DFT results

When monoclinic Gd2MoO6 is calculated with Boltzmann equation in the hybrid HSE06 (remark: without scattering by spins), the ratio of the lattice thermal conductivity in HSE06 at 300 K in the best direction to that in the worst is 1.34, the lattice thermal conductivity in HSE06 at 300 K in the worst direction is 2.00 W/(m K) and the mean lattice thermal conductivity at 300 K by the Boltzmann equation in HSE06 is 2.26 W/(m K).

When Y3VO6 [R-3] is calculated with Boltzmann equation in the hybrid HSE06 (remark: without scattering by spins), the ratio of the lattice thermal conductivity in HSE06 at 300 K in the best direction to that in the worst is 1.1, the lattice thermal conductivity in HSE06 at 300 K in the worst direction is 8.06 W/(m K) and the mean lattice thermal conductivity at 300 K by the Boltzmann equation in HSE06 is 8.61 W/(m K).

When CuV2O6 [P-1] is calculated with Boltzmann equation in the hybrid HSE06 (remark: without scattering by spins), the ratio of the lattice thermal conductivity in HSE06 at 300 K in the best direction to that in the worst is 2.76, the lattice thermal conductivity in HSE06 at 300 K in the worst direction is 2.36 W/(m K) and the mean lattice thermal conductivity at 300 K by the Boltzmann equation in HSE06 is 4.47 W/(m K).

When Mg2CdSe3 [Cc] is calculated with Boltzmann equation in the hybrid HSE06, the ratio of the lattice thermal conductivity in HSE06 at 300 K in the best direction to that in the worst is 1.19, the lattice thermal conductivity in HSE06 at 300 K in the worst direction is 5.68 W/(m K), the mean width of the phonons, as a share of their frequency, in HSE06 at 300 K is 0.9 % and the mean lattice thermal conductivity at 300 K by the Boltzmann equation in HSE06 is 6.15 W/(m K).

We ran Boltzmann equation in the hybrid HSE06 on PbCuF6 [P-1] (remark: without scattering by spins) and found that its ratio of the lattice thermal conductivity in HSE06 at 300 K in the best direction to that in the worst is 2.32, its lattice thermal conductivity in HSE06 at 300 K in the worst direction is 1.51 W/(m K) and its mean lattice thermal conductivity at 300 K by the Boltzmann equation in HSE06 is 2.57 W/(m K).

When α-V2O5 [Pmmn] is calculated with Boltzmann equation in the hybrid HSE06+D3, the ratio of the lattice thermal conductivity in HSE06 at 300 K in the best direction to that in the worst is 3.9, the share of the lattice thermal conductivity that is tunnelling between modes at 300 K by the Boltzmann equation in HSE06 is 5.21 %, the mean width of the phonons, as a share of their frequency, in HSE06 at 300 K is 2.3 %, the lattice thermal conductivity in HSE06 at 300 K in the worst direction is 2.69 W/(m K) and the mean lattice thermal conductivity at 300 K by the Boltzmann equation in HSE06 is 6.53 W/(m K). When it is measured, the thermal conductivity is 4.4 W/(m K) (298 K).

When NaBi2FeO6 [R3] is calculated with Boltzmann equation in the hybrid HSE06 (remark: without scattering by spins), the ratio of the lattice thermal conductivity in HSE06 at 300 K in the best direction to that in the worst is 1.17, the lattice thermal conductivity in HSE06 at 300 K in the worst direction is 2.68 W/(m K) and the mean lattice thermal conductivity at 300 K by the Boltzmann equation in HSE06 is 2.98 W/(m K).

We ran Boltzmann equation in the hybrid HSE06 on Bi2FeGaO6 [P1] (remark: without scattering by spins) and found that its ratio of the lattice thermal conductivity in HSE06 at 300 K in the best direction to that in the worst is 2.27, its lattice thermal conductivity in HSE06 at 300 K in the worst direction is 1.53 W/(m K) and its mean lattice thermal conductivity at 300 K by the Boltzmann equation in HSE06 is 2.51 W/(m K).

When AgSe6Br2 [P-1] is calculated with Boltzmann equation in the hybrid HSE06+D3 (remark: without scattering by spins, k-mesh untested), the ratio of the lattice thermal conductivity in HSE06 at 300 K in the best direction to that in the worst is 2.03, the lattice thermal conductivity in HSE06 at 300 K in the worst direction is 0.62 W/(m K) and the mean lattice thermal conductivity at 300 K by the Boltzmann equation in HSE06 is 0.85 W/(m K).